DFT results

Compound & System & Functional & Remark & Result \\
\hline
a-InGaZnO4 (low density, 5.53 g/cc) & In atom (bonded to 6 O at 2.05 to 2.32 Å), defect-free, melt-quenched sample 3 & LAK on r2SCAN geometries & such values missed their lab check, which had only other elements; a learned potential made the glass & nuclear quadrupole interaction constant C_Q(¹¹⁵In) 223 MHz \\
the gas-phase dissociation CF3COOH⁺ → CF3CO⁺ + OH & parent molecule: trifluoroacetic acid & ωB97M-V//ωB97X-D3(BJ) & not checked against measurements & D(0 K) 1.82 eV \\
H2O2 adsorbed on H-terminated Si(111), with one H on each top Si atom & coverage 0.87 per nm², reacted: split into 2 × OH (on Si), 1 O-O bond opened & HSE06-D3//r2SCAN+rVV10 & not checked against measurements; other products may be lower & reactive adsorption energy relative to the gas-phase molecule (negative = exothermic) -4.14 eV \\
reaction Ir(MeCp)(cod)* + O* → Ir(MeCp)* + cyclo[CH(O)CH2CH2CHCHCH2CH2CH]* on Ir(211) & cod: 1,5-cyclooctadiene & rev-vdW-DF2 & a much lower path may exist & d(Ir–C) at the transition state for the bond being cleaved 2.44 Å; TS C···O distance (bond formation) 1.89 Å; TS imaginary mode frequency with a frozen slab (absolute value) 485 cm⁻¹; net QTAIM charge on the adsorbate in the transition state -0.53 e; ZPE correction to Ea,fwd -0.09 eV \\